r²SCAN predicts that the complex formed by Li at the Zn position and Cu at the Zn position in wurtzite ZnO [P6_3mc] (ground-state structure at each charge state q) (remark: not checked against measurements) has a transition level above valence band (0/-1) of 0.46 eV, a pressure coefficient of the transition level's height above the valence band (0/-1) of -1 meV/GPa and a pressure coefficient of the transition level's depth below the conduction band (0/-1) of 12 meV/GPa.
HSE06 gives a Ru interstitial in zinc-blende GaP (remark: a lower state may be missing; less sure for a partly filled d or f shell; this method missed its lab check) a transition level above valence band (+2/+1) of 0.47 eV, a transition level below conduction band (+2/+1) of 1.79 eV, a transition level above valence band (+1/0) of 0.95 eV, a transition level below conduction band (+1/0) of 1.31 eV, a transition level above valence band (0/-2) of 1.95 eV and a transition level below conduction band (0/-2) of 0.31 eV.
HISS predicts that Ir at the Al position in α-Al2O3 (spin magnetic moments of 3 and 2 μB in charge states +3 and +2, respectively) (remark: this method missed its lab check) has a transition level above valence band (+3/+2) of 0.46 eV and a transition level below conduction band (+3/+2) of 8.98 eV.
HSE06 gives a F interstitial in zinc-blende ZnTe (remark: a lower state may be missing; spin-orbit coupling matters here, and is left out; this method missed its lab check) a transition level above valence band (+1/-1) of 0.31 eV and a transition level below conduction band (+1/-1) of 2.02 eV.
r2SCAN+rVV10 gives the P_S–V_S complex with the vacancy across the layer in free-standing monolayer 2H-WS2 (remark: such values missed their lab check) a transition level above valence band (+1/0) of -0.14 eV, a transition level below conduction band (+1/0) of 2.11 eV, a transition level relative to the vacuum level (+1/0) of -6.09 eV, a transition level above valence band (0/-1) of 0.83 eV, a transition level below conduction band (0/-1) of 1.15 eV and a transition level relative to the vacuum level (0/-1) of -5.13 eV.
r2SCAN+rVV10 gives Cd on W's site in free-standing monolayer 2H-WSe2 (remark: such values missed their lab check) a transition level above valence band (+1/0) of 0.06 eV, a transition level below conduction band (+1/0) of 1.65 eV, a transition level relative to the vacuum level (+1/0) of -5.29 eV, a transition level above valence band (0/-1) of 0.87 eV, a transition level below conduction band (0/-1) of 0.83 eV and a transition level relative to the vacuum level (0/-1) of -4.47 eV.
r2SCAN with HSE06 band edges gives a Co interstitial in ferroelectric orthorhombic HfO2 (remark: a lower state may be missing; less sure for a partly filled d or f shell; the host's gap may be too narrow) a transition level above valence band (+3/+2) of 1.96 eV, a transition level below conduction band (+3/+2) of 4.12 eV, a transition level above valence band (+2/+1) of 2.59 eV, a transition level below conduction band (+2/+1) of 3.49 eV, a transition level above valence band (+1/0) of 4.00 eV and a transition level below conduction band (+1/0) of 2.09 eV.
G₀W₀@r2SCAN + r2SCAN relaxation energies predicts that Zr at the Al position in Al7BN8 [Cm] (atomically ordered alloy, substitution at the 4b Wyckoff site, 4 neighbouring N atoms, average site–N distance 1.90 Å) (remark: less sure for a partly filled d or f shell; the host's gap may be too narrow; not converged with the cell's size; not checked against measurements) has a transition level above valence band (+1/0) of 4.10 eV and a transition level above valence band (0/-1) of 4.49 eV.
HSE06 gives Mn at the Ge position in GeSi3 [P-4m2] (ordered alloy) (remark: less sure for a partly filled d or f shell; this method missed its lab check) a transition level above valence band (0/-1) of 0.54 eV and a transition level below conduction band (0/-1) of 0.39 eV.
r2SCAN+rVV10 gives substitutional Pd on the Mo site in freestanding 2H-MoSe2 monolayer (remark: such values missed their lab check) a transition level above valence band (+1/0) of 0.24 eV, a transition level below conduction band (+1/0) of 1.33 eV, a transition level relative to the vacuum level (+1/0) of -5.34 eV, a transition level above valence band (0/-1) of 1.15 eV, a transition level below conduction band (0/-1) of 0.42 eV and a transition level relative to the vacuum level (0/-1) of -4.43 eV.
rev-vdW-DF2 gives B substitutional at the Sn site of freestanding single-layer 1T-SnS2 (remark: such values missed their lab check) a transition level above valence band (+1/-1) of 1.19 eV, a transition level below conduction band (+1/-1) of 0.29 eV and a transition level relative to the vacuum level (+1/-1) of -5.75 eV.
DD-RSH-CAM predicts that Al on Ge's site in rutile GeO2 [P42/mnm] (remark: a lower state may be missing; the host's gap may be too wide; this method missed its lab check) has a transition level above valence band (+1/0) of 0.67 eV, a transition level below conduction band (+1/0) of 4.56 eV, a transition level above valence band (0/-1) of 1.44 eV and a transition level below conduction band (0/-1) of 3.80 eV.
HSE06 gives Os at the Si position in alpha-quartz SiO2 [P3_221] (total magnetic moment 3 μB for q = -1 and 2 μB for q = -2, metastable configuration at q = -2) a transition level above valence band (-1/-2) of 7.38 eV and a transition level below conduction band (-1/-2) of 0.44 eV.
r2SCAN with HSE06 band edges gives a Ni interstitial in Si2ON2 [Cmc2_1] (remark: a lower state may be missing; less sure for a partly filled d or f shell; a charge may not be stable; the host's gap may be too narrow) a transition level above valence band (0/-1) of 4.88 eV, a transition level below conduction band (0/-1) of 1.74 eV, a transition level above valence band (-1/-2) of 5.11 eV and a transition level below conduction band (-1/-2) of 1.50 eV.
DD-RSH-CAM predicts that B at the O position in HfZrO4 [Cmmm] (at the 4j Wyckoff position with 2 Hf and 1 Zr nearest neighbors at an average distance of 2.10 Å) (remark: a charge may not be stable) has a transition level above valence band (+4/+3) of 4.04 eV and a transition level below conduction band (+4/+3) of 2.41 eV.
r2SCAN with HSE06 band edges gives Ti at the Si position in hafnon (HfSiO4) (remark: less sure for a partly filled d or f shell; the host's gap may be too narrow; this method missed its lab check) a transition level above valence band (0/-1) of 5.73 eV and a transition level below conduction band (0/-1) of 1.52 eV.
r2SCAN+rVV10 on r2SCAN geometries gives an interstitial La in organosilicate glass (SiCOH), CH3/Si = 1/3 (energetically preferred site of each cell, arithmetic mean over cells) (remark: not checked against measurements; the glass is a bond-switching model) a transition level above valence band (+2/+1) of 1.87 eV and a transition level above valence band (+1/0) of 4.97 eV.
HSE06 gives As at the Si position in beta-Si3N4 [P6_3/m] (total magnetic moment 1 μB for q = 0 and 0 μB for q = -1, metastable configuration at q = 0) (remark: it has rearranged away from the named sites; one charge is never the lowest (negative U)) a transition level above valence band (0/-1) of 1.72 eV and a transition level below conduction band (0/-1) of 4.05 eV.
When C60 (Fm-3m) is measured, the defect level below the conduction band is 0.3 eV (film, for O, acceptor-like recombination centre). r²SCAN gives O on C's site in C [Fd-3m] (in its lowest form at each charge) (remark: the spin is unsure) a transition level above valence band (0/-1) of 3.55 eV, a pressure coefficient of the transition level's height above the valence band (0/-1) of 4 meV/GPa and a pressure coefficient of the transition level's depth below the conduction band (0/-1) of 1 meV/GPa.
G₀W₀@r2SCAN + r2SCAN relaxation energies predicts that Ir at the Al position in CuAu-ordered GaAlAs2 [P-4m2] (ordered alloy) (remark: spin-orbit coupling matters here, and is left out; less sure for a partly filled d or f shell; a lower state may be missing; a doubtful quasiparticle; not converged with the cell's size; not checked against measurements) has a transition level above valence band (+1/0) of 0.84 eV.
r2SCAN with HSE06 band edges gives Ti on Ca's site in CaF2 [Fm-3m] (remark: less sure for a partly filled d or f shell; a charge may not be stable; the host's gap may be too narrow; this method missed its lab check) a transition level above valence band (0/-2) of 9.18 eV and a transition level below conduction band (0/-2) of 0.27 eV.
HSE06 predicts that W at the Sr position in cubic SrTiO3 (remark: spin-orbit coupling matters here, and is left out; less sure for a partly filled d or f shell; the host's gap is unsure) has a transition level above valence band (+4/+2) of 2.83 eV and a transition level below conduction band (+4/+2) of 0.50 eV.
HSE06 gives Ni on Al's site in wurtzite AlN [P63mc] (remark: less sure for a partly filled d or f shell; the host's gap may be too narrow; this method missed its lab check) a transition level above valence band (+1/0) of 0.22 eV, a transition level below conduction band (+1/0) of 5.38 eV, a transition level above valence band (0/-1) of 2.21 eV, a transition level below conduction band (0/-1) of 3.39 eV, a transition level above valence band (-1/-2) of 4.75 eV and a transition level below conduction band (-1/-2) of 0.84 eV.
DD-RSH-CAM predicts that W on Cd's site in wurtzite CdS [P63mc] (remark: spin-orbit coupling matters here, and is left out; less sure for a partly filled d or f shell; a charge may not be stable) has a transition level above valence band (+4/+3) of 0.11 eV and a transition level below conduction band (+4/+3) of 2.70 eV.
r²SCAN gives Co at the Ga position in wurtzite GaN (ground-state structure at each charge state q) (remark: not checked against measurements) a transition level above valence band (+1/0) of 0.16 eV, a pressure coefficient of the transition level's height above the valence band (+1/0) of 0 meV/GPa and a pressure coefficient of the transition level's depth below the conduction band (+1/0) of 36 meV/GPa.
DD-RSH-CAM predicts that a Pd interstitial in hexagonal La2O3 [P-3m1] (remark: a lower state may be missing; less sure for a partly filled d or f shell; r2SCAN misplaces the host's 4f levels; the host's gap may be too wide; this method missed its lab check) has a transition level above valence band (+4/+2) of 1.50 eV, a transition level below conduction band (+4/+2) of 4.78 eV, a transition level above valence band (+2/+1) of 2.65 eV, a transition level below conduction band (+2/+1) of 3.63 eV, a transition level above valence band (+1/0) of 3.36 eV and a transition level below conduction band (+1/0) of 2.92 eV.
As measured, SiC (3C, F-43m) has a defect level above the valence band of 350 meV, or 0.35 eV (for B, shallow acceptor). HSE06 gives B on C's site in 3C-SiC [F-43m] (in its lowest form at each charge) (remark: not checked against measurements) a transition level above valence band (0/-1) of 0.69 eV, a pressure coefficient of the transition level's height above the valence band (0/-1) of 3 meV/GPa and a pressure coefficient of the transition level's depth below the conduction band (0/-1) of -5 meV/GPa.
HSE06 predicts that Mg at the Mo position in 3R-MoS2 (remark: a charge may not be stable; a lower state may be missing) has a transition level above valence band (-2/-3) of 1.33 eV and a transition level below conduction band (-2/-3) of 0.00 eV.
DD-RSH-CAM predicts that a W interstitial in zircon (ZrSiO4) (remark: a lower state may be missing; spin-orbit coupling matters here, and is left out; less sure for a partly filled d or f shell; an unsure finite-size correction; this method missed its lab check) has a transition level above valence band (+6/+5) of 2.22 eV and a transition level below conduction band (+6/+5) of 5.76 eV.
r²SCAN gives the complex formed by the P vacancy and the In vacancy in zinc-blende InP [F-43m] (ground-state structure at each charge state q) a transition level above valence band (0/-2) of 0.62 eV, a pressure coefficient of the transition level's height above the valence band (0/-2) of -91 meV/GPa and a pressure coefficient of the transition level's depth below the conduction band (0/-2) of 177 meV/GPa.
DD-RSH-CAM predicts that Al at the Ge position in rhombohedral GeTe (remark: spin-orbit coupling matters here, and is left out; a charge may not be stable; this method missed its lab check) has a transition level above valence band (+1/0) of 0.11 eV, a transition level below conduction band (+1/0) of 0.43 eV, a transition level above valence band (0/-1) of 0.23 eV and a transition level below conduction band (0/-1) of 0.31 eV.
DD-r2SCAN predicts that Mn at the Ga position in beta-Ga2O3 (at the Ga site with 6 O neighbors (average distance 2.00 Å), spin moment 3 μB in the +1 charge state and 4 μB in the 0 charge state) has a transition level above valence band (+1/0) of 2.50 eV and a transition level below conduction band (+1/0) of 3.04 eV.